When Sr2Cu5Al5 [Amm2] is calculated with r2SCAN, the real dielectric function ε1(633 nm) is -1.1 and the ε2 at 633 nm is 26. We ran r2SCAN on Ti4AuZnN2 [P-6m2] (remark: metallic, and in good metals electrons carry most of the heat) and found that its B/G ratio is 1.79, its longitudinal wave velocity is 6.23 km/s, its S-wave velocity VS is 3.53 km/s, its Debye velocity is 3.92 km/s, its Debye temperature is 495 K and its minimum lattice thermal conductivity κ_min is 1.3 W m-1 K-1. When C16H8Br4I3S12 [P-1] is calculated with r²SCAN+rVV10, the average volume of carbon atoms by Bader partitioning is 9.7 Å³, the average volume of hydrogen atoms by Bader partitioning is 6.0 Å³, the average volume of sulfur atoms by Bader partitioning is 24.1 Å³, the average volume of iodine atoms by Bader partitioning is 45.9 Å³ and the average volume of bromine atoms by Bader partitioning is 31.7 Å³. We ran r2SCAN on Cu6Zn [R-3] and found that its interband part of Im ε(ω) at a photon energy of 0.5 eV is 38, its interband part of Im ε(ω) at a photon energy of 0.75 eV is 10, its interband part of Im ε(ω) at a photon energy of 1 eV is 4.9, its interband part of Im ε(ω) at a photon energy of 1.25 eV is 2.5, its interband part of Im ε(ω) at a photon energy of 1.5 eV is 1.7 and its interband part of Im ε(ω) at a photon energy of 2 eV is 4.4.